* InAlN2 [R3m], (11-20) surface, 9.9 Å film: LAK ionization potential 5.33 eV